According to PBEsol, Sr:HfO2 in the antipolar Pbca phase, 3.12 cation% Sr, with compensating V_O on 1.56% of O sites (epitaxial constraint: polar phase (111), biaxial strain 0%, orientation of lowest energy for this phase, 1 SQS, Hf31SrO63) (remark: not checked against measurements) has a shortest lattice parameter of the pseudocubic cell of 5.012 angstrom, a middle pseudocubic lattice parameter of 5.071 angstrom and a max(a_pc, b_pc, c_pc) of 5.237 angstrom.
At the r2SCAN level, P21/c Hf0.5Zr0.5O2 with 6.25% of the cations replaced by Gd, charge-balanced by O vacancies at 1.56% site concentration (epitaxial constraint: polar phase (001), biaxial strain -3%, orientation of lowest energy for this phase, 1 SQS, Hf15Zr15Gd2O63) (remark: not checked against measurements) shows a shortest lattice parameter of the pseudocubic cell of 4.918 angstrom, a middle pseudocubic lattice parameter of 5.126 angstrom and a max(a_pc, b_pc, c_pc) of 5.476 angstrom.
According to PBEsol, the non-polar Pbcn phase of ZrO2 with 12.5% of the cations replaced by Sc and 12.5% by Ta (fully relaxed, single Zr24Sc4Ta4O64 SQS) (remark: not checked against measurements) has a shortest lattice parameter of the pseudocubic cell of 4.932 angstrom, a middle pseudocubic lattice parameter of 5.185 angstrom and a max(a_pc, b_pc, c_pc) of 5.681 angstrom.
At the r2SCAN level, tetragonal (P42/nmc) Hf0.5Zr0.5O2 with Si on 6.25% of the cation sites (clamped to the polar phase's (001) plane at -2% biaxial strain, in its own lowest orientation, one quasi-random Hf15Zr15Si2O64 cell) (remark: not checked against measurements; the tetragonal cell is distorted, and is tetragonal only on average) shows a shortest lattice parameter of the pseudocubic cell of 4.934 angstrom, a middle pseudocubic lattice parameter of 5.213 angstrom and a max(a_pc, b_pc, c_pc) of 5.251 angstrom.
At the r2SCAN level, P21/c ZrO2 with 12.5% of the cations replaced by Y, charge-balanced by O vacancies at 3.12% site concentration (fully relaxed, single Zr28Y4O62 SQS) shows a shortest lattice parameter of the pseudocubic cell of 5.198 angstrom, a middle pseudocubic lattice parameter of 5.240 angstrom and a max(a_pc, b_pc, c_pc) of 5.355 angstrom.
According to LDA, antipolar Pbca ZrO2 co-doped with 6.25% La and 6.25% Y on the cation sublattice and charge-compensated by 3.12% vacancies on the O sublattice (fully relaxed, single Zr28La2Y2O62 SQS) (remark: not checked against measurements) has a shortest lattice parameter of the pseudocubic cell of 5.089 angstrom, a middle pseudocubic lattice parameter of 5.097 angstrom and a max(a_pc, b_pc, c_pc) of 5.209 angstrom.
At the r2SCAN+rVV10 level, Y-doped antipolar o-HfO2 (Pbca), Y on 6.25% of cation sites, 1.56% compensating and 3.12% uncompensated V_O as fractions of O sites (fully relaxed, single Hf30Y2O61 SQS) (remark: not checked against measurements) shows a shortest lattice parameter of the pseudocubic cell of 5.023 angstrom, a middle pseudocubic lattice parameter of 5.046 angstrom and a max(a_pc, b_pc, c_pc) of 5.235 angstrom.
According to LDA, P21/c HfO2 with 6.25% of the cations replaced by Ti (epitaxial constraint: polar phase (111), biaxial strain 0%, orientation of lowest energy for this phase, 1 SQS, Hf30Ti2O64) (remark: not checked against measurements; the monoclinic phase is strongly distorted) has a shortest lattice parameter of the pseudocubic cell of 4.994 angstrom, a middle pseudocubic lattice parameter of 5.103 angstrom and a max(a_pc, b_pc, c_pc) of 5.323 angstrom.
According to r2SCAN, t-HfO2:La (P42/nmc) with 6.25% La on the cation sublattice and 1.56% charge-compensating V_O on the O sublattice (epitaxial constraint: polar phase (111), biaxial strain -2%, orientation of lowest energy for this phase, 1 SQS, Hf30La2O63) (remark: not checked against measurements; the tetragonal cell is distorted, and is tetragonal only on average) has a shortest lattice parameter of the pseudocubic cell of 5.100 angstrom, a middle pseudocubic lattice parameter of 5.118 angstrom and a max(a_pc, b_pc, c_pc) of 5.174 angstrom.
According to r2SCAN, tetragonal (P42/nmc) ZrO2 co-doped with 6.25 at.% La and 6.25 at.% Ta (cation basis) (epitaxial constraint: polar phase (001), biaxial strain -2%, orientation of lowest energy for this phase, 1 SQS, Zr28La2Ta2O64) (remark: not checked against measurements) has a shortest lattice parameter of the pseudocubic cell of 5.005 angstrom, a middle pseudocubic lattice parameter of 5.202 angstrom and a max(a_pc, b_pc, c_pc) of 5.273 angstrom.
According to r2SCAN, tetragonal (P42/nmc) HfO2 co-doped with 6.25 at.% Si and 6.25 at.% Ce (cation basis) (fully relaxed, single Hf28Si2Ce2O64 SQS) (remark: not checked against measurements; the tetragonal cell is distorted, and is tetragonal only on average) has a shortest lattice parameter of the pseudocubic cell of 5.060 angstrom, a middle pseudocubic lattice parameter of 5.070 angstrom and a max(a_pc, b_pc, c_pc) of 5.285 angstrom.
According to LDA, monoclinic (P21/c) Hf0.5Zr0.5O2 with Al on 12.5% of the cation sites, Ge on 6.25% of the cation sites and compensating vacancies on 3.12% of the O sites (stress-free, one quasi-random Hf13Zr13Al4Ge2O62 cell) (remark: not checked against measurements) has a shortest lattice parameter of the pseudocubic cell of 5.032 angstrom, a middle pseudocubic lattice parameter of 5.075 angstrom and a max(a_pc, b_pc, c_pc) of 5.210 angstrom.
At the PBEsol level, centrosymmetric orthorhombic (Pbcn) Hf0.5Zr0.5O2 with Ti dopants on 25% of the metal sites (fully relaxed, single Hf12Zr12Ti8O64 SQS) (remark: not checked against measurements) shows a shortest lattice parameter of the pseudocubic cell of 4.854 angstrom, a middle pseudocubic lattice parameter of 5.111 angstrom and a max(a_pc, b_pc, c_pc) of 5.642 angstrom.
At the PBEsol level, non-polar orthorhombic Hf0.5Zr0.5O2 (space group Pbcn) (epitaxial constraint: polar phase (001), biaxial strain 0%, orientation of lowest energy for this phase, 1 SQS, Hf16Zr16O64) (remark: not checked against measurements) shows a shortest lattice parameter of the pseudocubic cell of 5.034 angstrom, a middle pseudocubic lattice parameter of 5.242 angstrom and a max(a_pc, b_pc, c_pc) of 5.615 angstrom.
According to r2SCAN, tetragonal (P42/nmc) HfO2 co-doped with 6.25 at.% Al and 6.25 at.% Nb (cation basis) (fully relaxed, single Hf28Al2Nb2O64 SQS) (remark: not checked against measurements; the tetragonal cell is distorted, and is tetragonal only on average) has a shortest lattice parameter of the pseudocubic cell of 5.042 angstrom, a middle pseudocubic lattice parameter of 5.081 angstrom and a max(a_pc, b_pc, c_pc) of 5.248 angstrom.
According to r2SCAN, monoclinic (P21/c) Hf0.5Zr0.5O2 with Mg on 3.12% of the cation sites and compensating vacancies on 1.56% of the O sites (clamped to the polar phase's (001) plane at +1% biaxial strain, in its own lowest orientation, one quasi-random Zr16Hf15MgO63 cell) (remark: not checked against measurements) has a shortest lattice parameter of the pseudocubic cell of 5.100 angstrom, a middle pseudocubic lattice parameter of 5.259 angstrom and a max(a_pc, b_pc, c_pc) of 5.310 angstrom.
At the LDA level, tetragonal (P42/nmc) HfO2 with V on 12.5% of the cation sites and N on 6.25% of the anion sites (stress-free, one quasi-random Hf28V4O60N4 cell) (remark: not checked against measurements; the tetragonal cell is distorted, and is tetragonal only on average) shows a shortest lattice parameter of the pseudocubic cell of 4.985 angstrom, a middle pseudocubic lattice parameter of 4.986 angstrom and a max(a_pc, b_pc, c_pc) of 5.162 angstrom.
At the LDA level, P21/c HfO2 with 3.12% of the cations replaced by Mg, charge-balanced by O vacancies at 1.56% site concentration (epitaxial constraint: polar phase (111), biaxial strain -2%, orientation of lowest energy for this phase, 1 SQS, Hf31MgO63) (remark: not checked against measurements; the monoclinic phase is strongly distorted) shows a shortest lattice parameter of the pseudocubic cell of 4.975 angstrom, a middle pseudocubic lattice parameter of 5.096 angstrom and a max(a_pc, b_pc, c_pc) of 5.279 angstrom.
According to r2SCAN, P21/c HfO2 with 12.5% of the cations replaced by Gd, charge-balanced by O vacancies at 3.12% site concentration (epitaxial constraint: polar phase (001), biaxial strain 0%, orientation of lowest energy for this phase, 1 SQS, Hf28Gd4O62) (remark: not checked against measurements) has a shortest lattice parameter of the pseudocubic cell of 5.077 angstrom, a middle pseudocubic lattice parameter of 5.274 angstrom and a max(a_pc, b_pc, c_pc) of 5.324 angstrom.
According to LDA, the antipolar Pbca phase of ZrO2 (in-plane lattice fixed to the polar phase's (001) plane at -3% biaxial strain, most stable orientation of this phase) (remark: not checked against measurements) has a shortest lattice parameter of the pseudocubic cell of 4.866 angstrom, a middle pseudocubic lattice parameter of 5.057 angstrom and a max(a_pc, b_pc, c_pc) of 5.255 angstrom.
At the r2SCAN+rVV10 level, P21/c ZrO2 with 3.12% of the cations replaced by Zn, charge-balanced by O vacancies at 1.56% site concentration (epitaxial constraint: polar phase (001), biaxial strain -2%, orientation of lowest energy for this phase, 1 SQS, Zr31ZnO63) (remark: not checked against measurements) shows a shortest lattice parameter of the pseudocubic cell of 4.957 angstrom, a middle pseudocubic lattice parameter of 5.158 angstrom and a max(a_pc, b_pc, c_pc) of 5.367 angstrom.
According to LDA, P21/c HfO2 with 9.38% of the cations replaced by Be, charge-balanced by O vacancies at 4.69% site concentration (fully relaxed, single Hf29Be3O61 SQS) (remark: not checked against measurements) has a shortest lattice parameter of the pseudocubic cell of 5.055 angstrom, a middle pseudocubic lattice parameter of 5.106 angstrom and a max(a_pc, b_pc, c_pc) of 5.228 angstrom.
According to HSE06, tetragonal (P42/nmc) Hf0.5Zr0.5O2 with Al on 6.25% of the cation sites, Y on 6.25% of the cation sites and compensating vacancies on 3.12% of the O sites (stress-free, one quasi-random Hf14Zr14Al2Y2O62 cell) (remark: not checked against measurements; the tetragonal cell is distorted, and is tetragonal only on average) has a shortest lattice parameter of the pseudocubic cell of 5.095 angstrom, a middle pseudocubic lattice parameter of 5.102 angstrom and a max(a_pc, b_pc, c_pc) of 5.152 angstrom.
At the r2SCAN+rVV10 level, t-ZrO2:Al (P42/nmc) with 6.25% Al on the cation sublattice and 1.56% charge-compensating V_O on the O sublattice (epitaxial constraint: polar phase (001), biaxial strain 0%, orientation of lowest energy for this phase, 1 SQS, Zr30Al2O63) (remark: not checked against measurements) shows a shortest lattice parameter of the pseudocubic cell of 5.044 angstrom, a middle pseudocubic lattice parameter of 5.065 angstrom and a max(a_pc, b_pc, c_pc) of 5.257 angstrom.
According to PBEsol, antipolar orthorhombic (Pbca) ZrO2 with Sc on 12.5% of the cation sites and F on 6.25% of the anion sites (stress-free, one quasi-random Zr28Sc4O60F4 cell) (remark: not checked against measurements) has a shortest lattice parameter of the pseudocubic cell of 5.019 angstrom, a middle pseudocubic lattice parameter of 5.081 angstrom and a max(a_pc, b_pc, c_pc) of 5.239 angstrom.
According to r2SCAN+rVV10, Si-doped t-HfO2 (P42/nmc, 12.5% cation substitution, dopants clustered on adjacent sites) (unstrained Hf28Si4O64 supercell) (remark: not checked against measurements; the tetragonal cell is distorted, and is tetragonal only on average) has a shortest lattice parameter of the pseudocubic cell of 5.006 angstrom, a middle pseudocubic lattice parameter of 5.040 angstrom and a max(a_pc, b_pc, c_pc) of 5.155 angstrom.
At the r2SCAN+rVV10 level, P21/c ZrO2 with 6.25% of the cations replaced by Mg, charge-balanced by O vacancies at 3.12% site concentration (epitaxial constraint: polar phase (111), biaxial strain +2%, orientation of lowest energy for this phase, 1 SQS, Zr30Mg2O62) (remark: not checked against measurements) shows a shortest lattice parameter of the pseudocubic cell of 4.984 angstrom, a middle pseudocubic lattice parameter of 5.150 angstrom and a max(a_pc, b_pc, c_pc) of 5.313 angstrom.
At the r2SCAN+rVV10 level, P21/c Hf0.5Zr0.5O2 with 3.12% of the cations replaced by Ba, charge-balanced by O vacancies at 1.56% site concentration (epitaxial constraint: polar phase (001), biaxial strain +3%, orientation of lowest energy for this phase, 1 SQS, Zr16Hf15BaO63) (remark: not checked against measurements) shows a shortest lattice parameter of the pseudocubic cell of 5.106 angstrom, a middle pseudocubic lattice parameter of 5.194 angstrom and a max(a_pc, b_pc, c_pc) of 5.430 angstrom.
At the LDA level, vacancy-compensated Y-doped Pca2₁ Hf0.5Zr0.5O2, Y on 6.25% of cation sites and vacancies on 1.56% of O sites (epitaxial constraint: polar phase (001), biaxial strain -1%, orientation of lowest energy for this phase, 1 SQS, Hf15Zr15Y2O63) (remark: not checked against measurements) shows a shortest lattice parameter of the pseudocubic cell of 4.962 angstrom, a middle pseudocubic lattice parameter of 5.079 angstrom and a max(a_pc, b_pc, c_pc) of 5.155 angstrom.
At the r2SCAN+rVV10 level, the noncentrosymmetric orthorhombic Pca2₁ polymorph of HfO2 (in-plane lattice fixed to the polar phase's (011) plane at -3% biaxial strain, most stable orientation of this phase) (remark: not checked against measurements) shows a shortest lattice parameter of the pseudocubic cell of 5.030 angstrom, a middle pseudocubic lattice parameter of 5.031 angstrom and a max(a_pc, b_pc, c_pc) of 5.074 angstrom.
According to HSE06, P21/c Hf0.5Zr0.5O2 with 18.8% of the cations replaced by In, charge-balanced by O vacancies at 4.69% site concentration (fully relaxed, single Hf13Zr13In6O61 SQS) (remark: not checked against measurements) has a shortest lattice parameter of the pseudocubic cell of 5.179 angstrom, a middle pseudocubic lattice parameter of 5.179 angstrom and a max(a_pc, b_pc, c_pc) of 5.325 angstrom.
According to r2SCAN+rVV10, Mg:ZrO2 in the antipolar Pbca phase, 3.12 cation% Mg, with compensating V_O on 1.56% of O sites (epitaxial constraint: polar phase (001), biaxial strain -3%, orientation of lowest energy for this phase, 1 SQS, Zr31MgO63) (remark: not checked against measurements) has a shortest lattice parameter of the pseudocubic cell of 4.907 angstrom, a middle pseudocubic lattice parameter of 5.103 angstrom and a max(a_pc, b_pc, c_pc) of 5.302 angstrom.